Simulation summary

## Zr2CO (I4_1/amd, No. 141)
r²SCAN results
net magnetic moment μ: 0.00 Bohr magnetons per atom

## La4LuSc2AlO12 (P-1)
r²SCAN results
net magnetic moment μ: 0.00 Bohr magnetons per atom

## CuAsTeSe (P21/m)
r²SCAN results
net magnetic moment μ: 0.00 Bohr magnetons per atom

## Zn4GeSiS4 (R3m, No. 160)
r²SCAN results
net magnetic moment μ: 0.00 Bohr magnetons per atom

## Li6TaTe3SeI3 (R3, No. 146)
r²SCAN results
net magnetic moment μ: 0.00 Bohr magnetons per atom

## Li2BaSiS4 (I-42m, No. 121)
PBEsol results
net magnetic moment μ: 0.00 Bohr magnetons per atom

## GeSiTe3 (C2, No. 5)
HSE06 results
net magnetic moment μ: 0.00 Bohr magnetons per atom

## K2HgZn2SiTe6 (C2/c, No. 15)
r²SCAN results
net magnetic moment μ: 0.00 Bohr magnetons per atom

## Be2GaO2(BO3) (Imma)
r²SCAN results
net magnetic moment μ: 0.00 Bohr magnetons per atom

## pyrochlore La2Ti2O7 (Fd-3m, No. 227)
r²SCAN results
net magnetic moment μ: 0.00 Bohr magnetons per atom

## Pd5Te4 (Pmm2)
r²SCAN results
net magnetic moment μ: 0.00 Bohr magnetons per atom

## Ba15SrBi8Al8O48 (R3m, No. 160)
r²SCAN results
net magnetic moment μ: 0.00 Bohr magnetons per atom

## SnBrF (P2_12_12_1, No. 19)
r²SCAN results
net magnetic moment μ: 0.00 Bohr magnetons per atom

## SrPb3 (R-3m)
r²SCAN results
net magnetic moment μ: 0.00 Bohr magnetons per atom

## YbF2 (Fm-3m)
r²SCAN results
net magnetic moment μ: 0.00 Bohr magnetons per atom

## CrRu5B12 (P-62m, No. 189)
r²SCAN results
net magnetic moment μ: 0.00 Bohr magnetons per atom

## Rb6BaHfNb6O21 (R3, No. 146)
r²SCAN results
net magnetic moment μ: 0.00 Bohr magnetons per atom

## Rb3Ba2W2O8(AsO4) (P2_1/m, No. 11)
r2SCAN0 results
net magnetic moment μ: 0.00 Bohr magnetons per atom

## Be2Ge3O8 (Pmn2_1, No. 31)
r²SCAN results
net magnetic moment μ: 0.00 Bohr magnetons per atom

## LiTiO(PO4) (Pnma)
r²SCAN results
net magnetic moment μ: 0.00 Bohr magnetons per atom

## CuBe4O5 (P-4m2, No. 115)
r2SCAN+U results
net magnetic moment μ: 0.00 Bohr magnetons per atom

## (SF3)(BF4) (P6_3mc, No. 186)
r2SCAN+D3 results
net magnetic moment μ: 0.00 Bohr magnetons per atom

## ordered Zr0.25Ti0.75O2 (P2, No. 3)
r2SCANh results
net magnetic moment μ: 0.00 Bohr magnetons per atom

## W5Re3 (P-4m2, No. 115)
r²SCAN results
net magnetic moment μ: 0.00 Bohr magnetons per atom